First-principles data

PBEsol run on RbCsAs₂F₈ (#5) finished: static εr = 6.7
r2SCAN run on BeCu2Cl4 (I-42m), at 16 GPa finished: static εr = 5.3
PBEsol run on calcium hexafluorotitanate (#225), +2% uniaxial deformation along [110], cell otherwise fixed finished: static εr = 6.8
PBEsol run on Ca₅Se₄Te (#87), -3% equibiaxial strain in (001) finished: static εr = 12.2